crystal & symmetry & system & theory & remark & surface energy per unit area [J/m²] \\
\hline
alpha-PbO2-type GeO₂(100) slab & - & film 4.3 angstroms in thickness & PBE+D3(BJ) & doubtful: it includes the strain energy of another functional's geometry & 1.99 \\
cubic Cs₂ZrI₆(111) slab & - & film 13.3 angstroms in thickness & DFT (PBEsol) & - & 0.06 \\
Ni3Al4 & C2/m & (001) surface, 9.0 Å film & DFT (PBE) & - & 1.54 \\
ε-Ti₂N(001) slab & - & film 4.5 angstroms in thickness & DFT (PBEsol) & - & 2.93 \\